DFT results

Task: estimate the r²SCAN+rVV10 result for Cr3MoSe8 [Pm].
Answer: states at the Fermi level per eV per atom of its element (Cr 3d) 0.18, states at the Fermi level per eV per atom of its element (Mo 4d) 0.19 and states at the Fermi level per eV per atom of its element (Se 4p) 0.060

Task: estimate the r²SCAN result for CaGaGe [Imm2].
Answer: states at the Fermi level per eV per atom of its element (Ca 3d) 0.29, states at the Fermi level per eV per atom of its element (Ga 4s) 0.058, states at the Fermi level per eV per atom of its element (Ga 4p) 0.18, states at the Fermi level per eV per atom of its element (Ge 4s) 0.039 and states at the Fermi level per eV per atom of its element (Ge 4p) 0.13

Task: estimate the r²SCAN result for Mo2Ru5AlB2 [P4/mbm].
Answer: states at the Fermi level per eV per atom of its element (Mo 4d) 0.48, states at the Fermi level per eV per atom of its element (Ru 4d) 0.22, states at the Fermi level per eV per atom of its element (Al 3p) 0.055 and states at the Fermi level per eV per atom of its element (B 2p) 0.045

Task: estimate the r²SCAN result for FeCo2Ir [P4/mmm].
Answer: states at the Fermi level per eV per atom of its element (Fe 3d) 0.45, states at the Fermi level per eV per atom of its element (Co 3d) 0.67 and states at the Fermi level per eV per atom of its element (Ir 5d) 0.59